ordered Ta0.2Nb0.8Mo (space group P4/mmm, No. 123)
functional: SevenNet-l3i5 (machine-learned potential)
GH: 44.10 GPa
polycrystalline Young's modulus (Hill): 124.1 GPa
elastic stiffness coefficient c11: 286.5 GPa
elastic stiffness coefficient c12: 189.8 GPa
elastic stiffness coefficient c13: 189.9 GPa
elastic stiffness coefficient c33: 286.9 GPa